Computed values

Ti4CuZnN2 (P-6m2) | DFT (r2SCAN) | wavelength of the reflectance dip: 560 nm | R at the reflectance dip: 47 %
C2O4Ti9 (P-3c1) | DFT (r2SCAN) | wavelength of the reflectance dip: 490 nm | R at the reflectance dip: 46 %